- splitting of surface-bound NiCl2 into surface-bound NiCl and Cl on the Ni/Si-terminated (111) face of NiSi already carrying 7.8 adsorbed nickel atoms per square nanometer, lateral cell area: 1.16 nm²: harmonic transition-state theory on optB88-vdW//rev-vdW-DF2 (remark: the same calculation in rev-vdW-DF2 missed its lab check on clean surfaces' barriers; the barrier may be too high, as the path starts above the reactants' lowest state; the saddle has no imaginary mode on a rigid slab) common logarithm of the rate constant of the back reaction in s⁻¹ per site, at 300 °C and unit coverages 8.9, log10 of the reaction probability per incident gas molecule at 300 °C 0.0